Task: estimate the HSE06 on r2SCAN geometries result for an H atom (neighbours Zn at 1.71 Å (which has 4 O), In at 1.81 Å (4 O); nearest O at 2.57 and 2.68 Å) at interstitial H (charge -1; as H on metal; nearest metals Zn at 1.7 Å, In at 1.8 Å, Zn at 2.9 Å, In at 3.2 Å and Ga at 3.3 Å) in low-density a-InGaZnO4 (ρ = 4.75 g/cm³) (remark: such values missed their lab check, which had only other elements; a learned potential made the glass; usually not the lowest form at this charge).
Answer: ²H QCC (C_Q) 0.063 MHz and quadrupolar asymmetry parameter ηQ 0.38

Task: estimate the PBE0-D3(BJ)//ωB97X-D3(BJ) result for the gas-phase ion-pair formation e⁻ + HfCl3(OH) → HfCl2(OH)⁺ + Cl⁻ + e⁻ (remark: not checked against measurements).
Answer: thermochemical threshold at 0 K 9.03 eV

Task: estimate the r2SCAN meta-GGA result for Au at a substitutional site (Au(Mo)) in Mo [Im-3m].
Answer: Ω_rel (supercell size: 216 sites) 1.6 Å³, shortest defect–Mo distance 2.80 Å and Bader net charge of the gold atom forming the defect -1.15 e

Q: What does PBEsol (partly with r2SCAN force constants) + T-matrix and Boltzmann transport give for vanadium incorporated on the C sublattice in 3C-SiC [F-43m] (charge +3, V relaxed off the site, like an interstitial beside a vacancy, no free-carrier scattering, 1e20 defects/cm³) (remark: the same calculation in r2SCAN missed its lab check on dopants that give free carriers; the defect's scattering is probably a little low; may not be converged in the phonon mesh)?
A: The κ_lat at 300 K with boundary scattering (L = 20 nm) is 23.8 W m⁻¹ K⁻¹, the κ_lat at 300 K with boundary scattering (L = 100 nm) is 43.2 W m⁻¹ K⁻¹ and the κ_lat at 300 K with boundary scattering (L = 1000 nm) is 66.0 W m⁻¹ K⁻¹.

Task: estimate the LDA on r2SCAN+rVV10 geometries result for a T-phase (P42/nmc) HfO2 (100) film with 8 layers of metal ions and vacuum on both sides (indexed on a 3.6 × 3.6 × 5.2 Å cell, with 3 × (O added as a peroxide) on each face per 37 Å² cell) (remark: not checked against measurements; it may have no barrier to the lower form; only metastable).
Answer: surface energy γ (mean of both faces, relative to the crystal and free O2 at 0 K) 1.91 J/m2, formation energy relative to monoclinic P21/c bulk and gas-phase O2 at 0 K 663.0 meV per cation and abs(E_vac(top face) − E_vac(bottom face)) 0.36 eV

Task: estimate the harmonic transition-state theory on r2SCAN+rVV10//rev-vdW-DF2 result for loss of one I atom from adsorbed AlHI to the surface, forming AlH* and I*, on Al-terminated CuAl2(001) (θ phase) (remark: the same calculation in rev-vdW-DF2 missed its lab check on barriers).
Answer: log10(k1/s⁻¹), forward step, T = 200 °C 9.4, log10(k1/s⁻¹), forward step, T = 300 °C 9.9, log10(k1/s⁻¹), forward step, T = 400 °C 10.3 and lg(k_rev/s⁻¹) at 300 °C, site-normalised, unit coverages 8.8

Q: What does PBE0-D3(BJ)/SMD//B3LYP-D4 give for the aqueous Ga(OH)2(H2O)-PH2 + OH⁻ reaction (Ga–P cleavage, GaP cluster model) (no further explicit waters, etchant at 1 mol/L, hydrolysis) (remark: this method missed its lab check; the metal has fewer neighbors than in many solids, so may react far more easily than its film; the metal may hold too few waters; with so few waters the separated reactants lie too high, so the etchant seems too reactive; ωB97M-V's barriers on metals are below measured ones)?
A: The Δ‡G at 25 °C (greatest increase from the reactants or any preceding local minimum) is 96.6 kJ/mol and the log10(k_Eyring/s⁻¹) per bond at 25 °C with 1 mol/L etchant is -4.1.

Task: estimate the r2SCAN+rVV10 result for Mo(C6H6)2 adsorbed on bare (110) face of tungsten (1.13 nm² cell) (remark: crowded by its periodic images; the adsorbed molecule has a nearly broken bond).
Answer: minimum Mo(molecule)–W(surface) distance 2.55 Å, minimum C(molecule)–W(surface) distance 2.08 Å, relative lengthening of the molecule's most elongated Mo-C bond upon adsorption 82 % and net Bader charge on the adsorbed molecule -2.24 e